We ran PBE on a film, in (001) orientation, of NbC (niobium carbide) (film thickness ~11 Å) and found that its density of states N(E) averaged over approximately EF ± 0.2 eV is 0.372 states/eV per atom.

We ran PBE on NbTiN2 (niobium titanium nitride) (P3m1) and found that its density of states N(E) averaged over approximately EF ± 0.2 eV is 0.706 states/eV per atom and its average band velocity magnitude at EF is 2.820 10⁵ m/s.

When a (001) slab of MnP-type zirconium monotelluride (14.0-Å-thick slab) is calculated with PBEsol, the density of states N(E) averaged over approximately EF ± 0.2 eV is 0.831 states/eV per atom.

When ordered W0.6Mo0.4 (Fmmm) is calculated with PBEsol, the density of states N(E) averaged over approximately EF ± 0.2 eV is 0.512 states/eV per atom.

We ran r2SCAN on a (0001) slab of C40 tantalum disilicide (6.6-Å-thick slab) and found that its density of states N(E) averaged over approximately EF ± 0.2 eV is 0.767 states/eV per atom.

When a film, in (100) orientation, of Cu2Sb (dicopper antimonide) (about 8 Å thick, with manganese in place of the outermost copper) is calculated with PBE, the density of states N(E) averaged over approximately EF ± 0.2 eV is 0.779 states/eV per atom, the spin polarization near the Fermi level is -41.88 % and the largest on-site spin moment is 3.696 μB.

When a (001) slab of C54 titanium disilicide (Fddd) (4.3-Å-thick slab) is calculated with PBEsol, the density of states N(E) averaged over approximately EF ± 0.2 eV is 0.782 states/eV per atom.

When a (100) slab of ordered NiGe0.5Si0.5 (Pmn2_1) (6.8-Å-thick slab) is calculated with AM05, the density of states N(E) averaged over approximately EF ± 0.2 eV is 0.446 states/eV per atom.

When the (0001) surface of Co2Ni (P-3m1) (18.0 Å film) is calculated with PBEsol, the density of states N(E) averaged over approximately EF ± 0.2 eV is 1.100 states/eV per atom, the spin polarization near the Fermi level is -71.44 % and the largest on-site spin moment is 1.731 μB.

We ran PBE+D3(BJ) on a 2D slab of TbLaTe6 (terbium lanthanum telluride) (Amm2) (layer number N = 1) (remark: not the ground state; doubtful) and found that its density of states N(E) averaged over approximately EF ± 0.2 eV is 0.682 states/eV per atom and its spin polarization near the Fermi level is -62.67 %.

When a (001) slab of rock salt titanium carbide (Fm-3m) (4.3-Å-thick slab) is calculated with PBE, the density of states N(E) averaged over approximately EF ± 0.2 eV is 0.205 states/eV per atom.

We ran PBE on Li2AgP (lithium silver phosphide) (P6_3/mmc) and found that its density of states N(E) averaged over approximately EF ± 0.2 eV is 0.069 states/eV per atom.

When a (101) slab of alpha-diplatinum silicide (9.8-Å-thick slab) is calculated with LDA, the density of states N(E) averaged over approximately EF ± 0.2 eV is 0.288 states/eV per atom.

When the (100) surface of Ta2CN (Imm2) (4.5 Å film) is calculated with PBEsol, the density of states N(E) averaged over approximately EF ± 0.2 eV is 0.723 states/eV per atom.

When a (010) slab of PdNiSi2 (palladium nickel silicide) (P2_1/m) (10.2-Å-thick slab) is calculated with LDA, the density of states N(E) averaged over approximately EF ± 0.2 eV is 0.376 states/eV per atom.

When a (010) slab of W-Mo compound W2Mo (Fmmm) (4.5-Å-thick slab) is calculated with PBEsol, the density of states N(E) averaged over approximately EF ± 0.2 eV is 0.971 states/eV per atom.

We ran PBEsol on a (100) slab of FeB-type titanium monosilicide (12.9-Å-thick slab) and found that its density of states N(E) averaged over approximately EF ± 0.2 eV is 0.531 states/eV per atom.

When a film, in (10-10) orientation, of Ca-Li compound CaLi2 (about 11 Å thick, with barium in place of the outermost calcium) is calculated with r2SCAN+SOC, the density of states N(E) averaged over approximately EF ± 0.2 eV is 0.740 states/eV per atom.

When a film, in (110) orientation, of TaC (tantalum carbide) (about 8 Å thick, with hafnium in place of the outermost tantalum) is calculated with PBEsol (remark: doubtful), the density of states N(E) averaged over approximately EF ± 0.2 eV is 0.438 states/eV per atom.

We ran PBEsol on a (001) slab of Ti2CrN3 (titanium chromium nitride) (Immm) (4.4-Å-thick slab) and found that its density of states N(E) averaged over approximately EF ± 0.2 eV is 0.690 states/eV per atom, its spin polarization near the Fermi level is 35.67 % and its largest on-site spin moment is 1.969 μB.

When a (111) slab of Te (tellurium) (Pm-3m) (14.5-Å-thick slab) is calculated with LDA (remark: doubtful), the density of states N(E) averaged over approximately EF ± 0.2 eV is 0.518 states/eV per atom.

When the (11-20) surface of NbWCN (P3m1) (5.9 Å film) is calculated with BLYP, the density of states N(E) averaged over approximately EF ± 0.2 eV is 0.641 states/eV per atom.

When a film, in (110) orientation, of ZrC (zirconium carbide) (about 8 Å thick, with titanium in place of the outermost zirconium) is calculated with r2SCAN+SOC, the density of states N(E) averaged over approximately EF ± 0.2 eV is 0.545 states/eV per atom.

When ZrSnS2Se2 (Pm) is calculated with LDA, the density of states N(E) averaged over approximately EF ± 0.2 eV is 0.206 states/eV per atom.